[HSE06 on r²SCAN geometries] In-Ga-Zn oxide (amorphous, 1:4:1 metal atomic ratio), O atom (bonded to 1 In, 2 Ga and 1 Zn; 2.39 Å from the defect) at an O vacancy holding two H (charge +2; as one H on metal and a hydroxyl; the missing O was bonded to 1 In, 1 Ga and 1 Zn; nearest metals Ga at 2.1 Å, Zn at 2.2 Å, In at 2.7 Å, Ga at 2.8 Å and Zn at 3.1 Å) (remark: such values missed their lab check; a learned potential made the glass): NQCC C_Q for ¹⁷O = 1.56 MHz
[HSE06 on r²SCAN geometries] amorphous Ga-Zn-O with Ga:Zn = 1:5, O atom (bonded to 4 Zn; 2.58 Å from the defect) at interstitial H (charge -1; as H on metal; nearest metals Zn at 1.6 Å, Zn at 1.7 Å, Zn at 2.4 Å, Zn at 2.4 Å and Zn at 3.0 Å) (remark: such values missed their lab check; a learned potential made the glass; usually not the lowest form at this charge): NQCC C_Q for ¹⁷O = 2.84 MHz
[LAK on r²SCAN geometries] In2O3 in the amorphous state, O atom (bonded to 3 In at 2.03 to 2.09 Å), non-defective cell, melt-quench realization 7 (remark: such values missed their lab check; a learned potential made the glass; the sign means little, as η is near 1): NQCC C_Q for ¹⁷O = 4.17 MHz
[r2SCAN meta-GGA] amorphous Ga-Zn-O with Ga:Zn = 5:1, O atom (bonded to 2 Ga and 1 Zn; 3.76 Å from the defect) at an O vacancy holding one H (charge +1; as H on metal; the missing O was bonded to 3 Ga; nearest metals Ga at 1.8 Å, Ga at 2.1 Å, Ga at 2.9 Å, Ga at 3.1 Å and Ga at 3.7 Å) (remark: such values missed their lab check; a learned potential made the glass; includes a lasting rearrangement of the glass): NQCC C_Q for ¹⁷O = 6.08 MHz, EFG asymmetry parameter η = 0.32
[HSE06 on r²SCAN geometries] amorphous In-Ga-Zn oxide (In:Ga:Zn = 3:2:1), O atom (bonded to 2 In and 1 Ga; 2.97 Å from the defect) at an O vacancy holding one H (charge -1; as H on metal; the missing O was bonded to 1 In, 1 Ga and 2 Zn; nearest metals Ga at 1.8 Å, Zn at 2.1 Å, In at 2.4 Å, Zn at 2.7 Å and Ga at 3.2 Å) (remark: such values missed their lab check; a learned potential made the glass; it may ionize in a larger cell; metals trap two of the electrons, and in HSE06 such forms are almost never as stable as charge +1; the sign means little, as η is near 1): NQCC C_Q for ¹⁷O = 4.65 MHz
[r2SCAN meta-GGA] InGaZnO4 quenched into the amorphous state at 3 K ps⁻¹, O atom (bonded to 2 In, 1 Ga and 1 Zn; 2.73 Å from the defect) at an O vacancy holding two H (charge +2; as one H on metal and a hydroxyl; the missing O was bonded to 2 In and 2 Zn; nearest metals In at 2.1 Å, In at 2.1 Å, Zn at 2.2 Å, Zn at 2.5 Å and Ga at 3.4 Å) (remark: such values missed their lab check; a learned potential made the glass): NQCC C_Q for ¹⁷O = -2.89 MHz, EFG asymmetry parameter η = 0.18
[HSE06 on r²SCAN geometries] amorphous Ga-Zn-O with Ga:Zn = 1:1, O atom (bonded to 2 Ga and 1 Zn; 3.68 Å from the defect) at an O vacancy (charge +2; the missing O was bonded to 2 Ga and 1 Zn; nearest metals Ga at 1.9 Å, Zn at 2.0 Å, Ga at 2.7 Å, Ga at 3.3 Å and Zn at 3.4 Å) (remark: such values missed their lab check; a learned potential made the glass; the sign means little, as η is near 1): NQCC C_Q for ¹⁷O = 5.02 MHz
[HSE06 on r²SCAN geometries] amorphous In-Zn-O with In:Zn = 1:5, O atom (bonded to 1 In and 3 Zn; to 2 In and 2 Zn without the defect; 2.79 Å from the defect) at an O vacancy with one H 4.0 Å away (charge -1; as H on metal; the missing O was bonded to 4 Zn; the metals nearest to the vacant site are In at 1.9 Å, Zn at 2.0 Å, Zn at 2.0 Å, Zn at 2.0 Å and In at 3.2 Å) (remark: such values missed their lab check; a learned potential made the glass; it may ionize in a larger cell; metals trap two of the electrons, and in HSE06 such forms are almost never as stable as charge +1): NQCC C_Q for ¹⁷O = -2.88 MHz